We ran PBE0-D3(BJ)//ωB97X-D3(BJ) on the gas-phase reaction Hf(N(CH3)2)4 + N2H4 → Hf(N(CH3)2)3(NH2NH) + HN(CH3)2 (remark: the same calculation in ωB97M-V missed its lab check on transition metals' reaction enthalpies) and found that its heat of reaction ΔH at 298 K is -24.3 kJ mol⁻¹.

We ran HISS on interstitial O near the interface of Al2O3 on Al0.25Ga0.75N(0001) (0.9 Å into the amorphous Al2O3 from interface 1, the Ga face, (0001), of Al0.25Ga0.75N against Al2O3, bonded to 3 Al at charge +1, bonded to 3 Al at charge -2, Fermi level at the VBM of Al0.25Ga0.75N, against O2 molecules) (remark: one site in one model; the defect moves or rebonds away from this site; its depth differs with its charge; not checked against measurements) and found that its ΔH_f (q = +1) is -0.64 eV.

When the elementary step SiHCl3* → SiCl3* + H* on the Cl-precovered (6.3 per nm²) Si-terminated PtSi(011) surface, axes b < a < c (surface cell area 1.58 nm²) is calculated with optB88-vdW//rev-vdW-DF2 (remark: the same calculation in rev-vdW-DF2 missed its lab check on clean surfaces' barriers; the surface itself rearranges), the transition-state energy relative to the adsorbed reactant is 1.46 eV and the energy of the activated complex relative to the reactant in the gas phase is 1.00 eV.

When an O atom (bonded to 3 In; 3.22 Å from the defect) at an O vacancy (charge 0; the missing O was bonded to 4 In; nearest metals In at 2.0 Å, In at 2.1 Å, In at 2.5 Å, In at 2.7 Å and Ga at 3.4 Å) in In-Ga-Zn oxide (amorphous, 4:1:1 metal atomic ratio) is calculated with HSE06 on r2SCAN geometries (remark: such values missed their lab check; a learned potential made the glass), the ¹⁷O C_Q is 5.83 MHz.

When an O atom (bonded to 2 Ga and 1 Zn; 2.55 Å from the defect) at an O vacancy holding two H (charge 0; as two H on metals; the missing O was bonded to 2 Ga and 1 Zn; nearest metals Ga at 2.0 Å, Zn at 2.0 Å, Ga at 2.3 Å, Ga at 3.2 Å and Ga at 3.2 Å) in amorphous gallium-zinc oxide (2:1 Ga:Zn) is calculated with r2SCAN (remark: not checked against measurements; a learned potential made the glass; with the core hole its sign may differ), the ΔE_B(O 1s, initial state) with respect to the pristine-film O average is 0.09 eV and the initial-state O 1s core-level shift (CLS) from the same atom's binding energy in the pristine structure is 0.41 eV.

We ran HISS on a Pt–F defect pair (Pt_Si–F_i) in c-Si (spin magnetic moments of 0 and 1 μB in charge states +1 and 0, respectively, metastable in charge state +1) (remark: such values missed their lab check) and found that its relaxation energy in charge state +1, from the equilibrium geometry of charge state 0 is 0.13 eV, its S (q = +1, from the q = 0 geometry) is 6.4, its effective phonon energy ħΩ in charge state +1, along the +1/0 configuration coordinate is 21 meV, its relaxation energy in charge state 0, from the equilibrium geometry of charge state +1 is 0.13 eV, its S (q = 0, from the q = +1 geometry) is 6.3 and its effective phonon energy ħΩ in charge state 0, along the +1/0 configuration coordinate is 21 meV.

We ran one-shot HSE06 on r2SCAN+rVV10 orbitals and geometries on a free-standing (01-11) film of 6 cation layers cut from hexagonal (P-3m1) La2O3 (indexed on a 3.9 × 3.9 × 6.1 Å cell, 2×1 cell, with 1 × (O replaced by 2 Cl) on each face per 55 Å² cell) (remark: this method missed its lab check; the k-mesh can miss a band edge) and found that its ionization energy from the bulk VBM averaged over both surfaces is 8.12 eV.

We ran r2SCAN on an As vacancy near the Al2O3/Ga-terminated GaAs(001) interface (1.7 Å deep in GaAs, from interface 1 at its cation-terminated top (001) face bordering Al2O3) (remark: one site in one model; one charge is only metastable; the defect moves or rebonds away from this site; includes a wider rearrangement of the stack; a lower state of another sort isn't counted; the same calculation in HSE06 missed its lab check) and found that its thermodynamic charge-state transition energy (+2/+1) from the valence band top of GaAs is -0.22 eV.

We ran LDA on the RP-type layered perovskite Sr4Hf3O10 (film orientation: (001), biaxial strain: +2%, space group: P21/c, axes: ideal Ruddlesden-Popper cell with a ≤ b) (remark: the same calculation in PBEsol on the r2SCAN+rVV10 structure missed its lab check; the Ruddlesden-Popper cell can't hold tilts that may lower it) and found that its electronic dielectric constant along a is 4.29, its clamped-ion permittivity along the b axis is 4.29 and its optical-frequency dielectric constant for E ∥ c is 4.25.

We ran TASK on r2SCAN geometries on rutile GeO2 (P42/mnm) doped with Cl on 1.04% of the O sites (7.5×10²⁰ cm⁻³) (neutral dopants arranged periodically, fixed undoped r2SCAN cell, without spin-orbit interaction) (remark: the same calculation in HSE06 missed its lab check) and found that its calculated change in E_g with doping (host-like valence edge to host-like conduction edge) is -0.022 eV.

When the etch step *RuI + *I → RuI2(g) (the Ru is an adatom, and takes I from the terrace) on Ru(0001) with 1.0 I per nm² on its terrace (1.01 nm² cell) is calculated with rev-vdW-DF2//r2SCAN+rVV10 (remark: not checked against measurements; its electronic state is in doubt; the initial surface has a lower form), the ΔE_r for forming the adsorbed products, before they desorb is 0.03 eV.

When a La–H defect pair (La_Zr–H_i) in zircon (ZrSiO4) (charge 0, C1 symmetry, atom: the defect's H, with 1 O as neighbours) is calculated with r2SCAN, the on-site IFC along the stiffest principal axis (rest of the lattice fixed) is 37.2 eV/Å², the on-site force constant along the intermediate principal axis (all other atoms fixed) is 5.34 eV/Å², the self-force constant along the softest principal axis with the rest of the lattice frozen is 1.84 eV/Å² and the ΔZPE (H − D, harmonic approximation) is 90 meV.

We ran r2SCAN with HSE06 band edges on an interstitial Pd atom (Pd_i) in zircon-type HfSiO4 (best-case growth conditions for incorporation, μ_Pd = 0 eV with the elemental standard state as zero) (remark: a lower state may be missing; not checked against measurements) and found that its formation energy at the VBM for charge state +2 is -0.20 eV, its formation energy at the VBM for charge state +1 is 2.14 eV, its formation energy at the VBM for charge state 0 is 5.58 eV, its formation energy at the VBM for charge state -1 is 11.56 eV, its formation energy at the VBM for charge state -2 is 16.66 eV and its formation energy at the VBM for charge state -3 is 23.62 eV.

We ran r2SCAN on an interstitial Be atom (Be_i) in NiSi in Pnma, orthorhombic and found that its q_Bader(Be) is 1.57 e, its Be magnetic moment is 0 μ_B, its trace of the relaxation volume tensor is 8.2 Å³, its minimum Be-Si distance is 2.13 Å and its minimum Be-Ni distance is 2.15 Å.

When the reaction TiBr4(g) + 2 (CH3)3CNH2(g) → TiN(s) + CH3C(CH2)CH3(g) + CH3C(CH3)NH(g) + 4 HBr(g) + CH3(g) is calculated with optB88-vdW//rev-vdW-DF2 (remark: this method missed its lab check, putting depositions too far uphill), the ΔE_el for the reaction is 5.63 eV, the Gibbs free energy of reaction at 200 °C and 1 bar partial pressure of each gas is 2.10 eV, the Gibbs free energy of reaction at 300 °C and 1 bar partial pressure of each gas is 1.52 eV and the Gibbs free energy of reaction at 400 °C and 1 bar partial pressure of each gas is 0.94 eV.

When the (000-1) face of 4H-SiC with one H on each top C atom, after adsorbing 4.1 H atoms per nm² (0.98 nm² surface cell) is calculated with r2SCAN+rVV10 (remark: a rebuilt layer, which a real surface needn't reach; from a provisional projection; on the hexagonally stacked one of this polytype's two terraces), the initial mean ICOHP of intact C–Si backbonds, surface C later bonded to 1 added H is -7.20 eV and the ICOHP_avg,after of retained C–Si back bonds for surface C coordinated by 1 added H is -7.37 eV.

We ran r2SCAN + harmonic transition-state theory on O_i migration in VSi2 in P6_222, hexagonal (direction of maximum diffusivity, lying in (001), in 1 bar H2O + 1 bar H2, extrapolated from the dilute limit ignoring compound formation) (remark: not checked against measurements; a lower path may have been missed) and found that its log10 permeability in atoms/(m·s) at 100 °C is -19.6, its log10 permeability in atoms/(m·s) at 400 °C is -2.1 and its log10 permeability in atoms/(m·s) at 800 °C is 6.3.

When atomic N adsorbed on Ge(111), with one Cl on each top Ge atom (coverage 0.80 per nm²) is calculated with HSE06-D3//r2SCAN+rVV10 (remark: not checked against measurements; a bond of the surface opens), the adsorption energy (negative if bound) is -2.50 eV and the adsorption energy referenced to half a gas-phase N2 molecule is 2.41 eV.

We ran r2SCAN+rVV10 on Si/C co-substituted zinc-blende AlN with cation-site Si and anion-site C fractions of 8.33% and 8.33% respectively (zero pressure, one Al44Si4C4N44 SQS) and found that its mean Bader net atomic charge on aluminum is 2.49 e, its mean Bader net atomic charge on silicon is 3.04 e, its mean Bader net atomic charge on carbon is -3.01 e and its mean Bader net atomic charge on nitrogen is -2.49 e.

We ran HSE06 ΔSCF on r2SCAN+rVV10 geometries on a C atom (in a molecule with no bond to the surface; bonded to 2 H, C and Si) of intact adsorbed (3-aminopropyl)triethoxysilane on hydroxylated α-Al2O3(0001) slab carrying 15.3 bridging OH groups per square nanometer of surface (surface coverage 0.73 nm⁻²) (remark: not checked against measurements) and found that its core-level C 1s binding-energy shift (relative to C bonded to 2 H, C and Si in gaseous APTES) is -0.47 eV.

When the aqueous cleavage of the Si-Si bond of SiH-Si at a corner of a ten-atom cage cut from silicon and capped with H, as on a (111) face (a cluster model of silicon) by F⁻ with NH4⁺ (3 further explicit waters, etchant at 1 mol/L, its parts already together, direct path with no adduct) is calculated with LC-ωPBE-D3(BJ)/SMD//B3LYP-D4 (remark: this method missed its lab check; rough, as its top isn't a saddle; B3LYP-D4 and ωB97M-V disagree, so the saddle may be misplaced), the free energy of activation ΔG_act (25 °C, max. rise from reactants or any prior minimum) is 138.1 kJ mol⁻¹ and the log₁₀(k_TST/s⁻¹) per bond (25 °C, [preassociated etchant] = 1 M) is -11.4.

When gaseous Cu(C2H5)CpI is calculated with ωB97X-D3(BJ) (remark: a species has a lower, rearranged form), the magnitude of the dipole moment is 4.28 D.

When Pd migration by the vacancy mechanism in Ni3Si in Pm-3m (on Ni's site, paired with a vacancy of Ni, rich limits set by the pure elements or spontaneous vacancies, ignoring other compounds) is calculated with RPBE on r2SCAN geometries (remark: the same calculation in r2SCAN missed its lab check; an upper bound; diffusion in real samples may be far faster), the activation energy of diffusion with equilibrium vacancies, Ni-rich is 2.30 eV and the activation energy of diffusion with equilibrium vacancies, Si-rich is 1.73 eV.

When randomly placed Cl atoms on Al sites in Al3Sc in Pm-3m (2.9 per 100 lattice sites, or 4% of the Al sites) is calculated with PBEsol, the crystallographic density D_x is 3.07 g/cm3 and the relative volume difference from the pristine crystal with the same number of sites (uncertain by 0.5 percentage points or more) is 1.2 %.

When the transition state of the gas-phase ligand exchange Cu(P(CH3)3)(acac) + SiH3N(CH3)2 → Cu(N(CH3)2)(P(CH3)3) + SiH3OC(CH3)(CHC(CH3)(O)) (singlet path; acac: acetylacetonate) is calculated with ωB97X-D3(BJ), the imaginary-mode wavenumber (magnitude) is 59 cm⁻¹, the d(Cu–Si) of the additional bond between the reactants is 2.51 Å, the MBO(Cu–Si) for the additional bond between reactants 1 and 2 is 0.26, the d(Cu–H) of the additional bond between the reactants is 1.66 Å, the MBO(Cu–H) for the additional bond between reactants 1 and 2 is 0.37 and the Hirshfeld fragment charge (first reactant) is 0.27 e.

We ran r2SCAN on HSE06 geometries on C on O's site next to F on O's site in HfZrO4 in Pc (polar orthorhombic phase, Hf and Zr in alternate (001) planes, charge 0, spin 1/2, on the O site with 1 Hf and 2 Zr at a mean 2.11 Å and the O site with 2 Hf and 2 Zr at a mean 2.19 Å, about C1 symmetry, nucleus: Zr with 6 O at 2.04 to 2.32 Å and 1 C at 2.22 Å, 2.22 Å from the atom with the most spin) (remark: this charge is never the stable one; the isotropic part is numerically unsure by about 3 MHz; the isotropic part lacks core polarization; in a test radical the isotropic part was over 25% off the all-electron value) and found that its isotropic hyperfine parameter a for zirconium-91 is -32.0 MHz.

We ran rev-vdW-DF2 on a layer of atomic F on the Co/Si-terminated CoSi(100) surface (5.1 F atoms/nm²) (remark: this method missed its lab check on pure metals; the clean slab may be magnetic) and found that its average adsorption energy per F atom relative to HF(g) − ½ H2(g), negative if exothermic is -1.10 eV.

We ran r2SCAN+rVV10 on rescaled r2SCAN geometries on an interstitial Cl atom (Cl_i) in TiSi2 in Cmcm, orthorhombic (P_Cl2 = 1 bar, solid solution only, compounds not considered) (remark: not checked against measurements) and found that its common logarithm of the equilibrium Cl-to-host atom ratio in solid solution at 100 °C is -85.1, its common logarithm of the equilibrium Cl-to-host atom ratio in solid solution at 400 °C is -49.5 and its common logarithm of the equilibrium Cl-to-host atom ratio in solid solution at 800 °C is -32.9.

We ran r2SCAN on HSE06 geometries on Nb replacing Mg (Nb_Mg) in MgO in Fm-3m, cubic (Q = +1, spin-1 state, approximately tetragonal D_4h symmetry) and found that its total net spin on magnesium atoms is 0.05 electrons, its total net spin on niobium atoms is 1.49 electrons and its total net spin on oxygen atoms is 0.46 electrons.

When an interstitial Cr atom (Cr_i) in zinc-blende GaAs (defect conc. 1E20/cm3, q = +1, 5 unpaired e⁻, excl. free-carrier scattering) is calculated with r2SCAN + T-matrix and Boltzmann transport (remark: this method missed its lab check on dopants that give free carriers; the defect's scattering is probably a little low; leaves out scattering by the defect's spin or reorientation), the phonon thermal conductivity at 300 K including only the defect's force-constant perturbation and not its mass is 29.9 W m-1 K-1.

We ran rev-vdW-DF2 on r2SCAN+rVV10 geometries on the reaction Si-H + H2 → Si-H + H2 of one molecule with one Si-H bond in hydrogenated amorphous silicon carbonitride (SiCN:H) with 21% H (modelled as Si46N32C26H28) (at one 1.46 Å bond picked for a low product, with the attacked Si bonded to 1 H, 2 N and 1 C, and the leaving H to 1 Si) (remark: barely checked against measurements; the glass is a bond-switching model; other bonds change too; this glass's gap and easiest reactions may be those of defects; probably about 0.2 eV too low, to judge by coupled cluster on molecules) and found that its E_TS (vs. free gas + empty glass) is 2.38 eV and its activation energy relative to the molecule's lowest-energy state next to the bond is 2.56 eV.

When Li migration by the vacancy mechanism in NiSi2 in Fm-3m (on Si's site, paired with a vacancy of Si) is calculated with PBEsol on r2SCAN geometries (remark: not checked against measurements; may not be converged with the cell's size), the E_b(solute–vacancy), with E_b > 0 for attraction is -0.25 eV.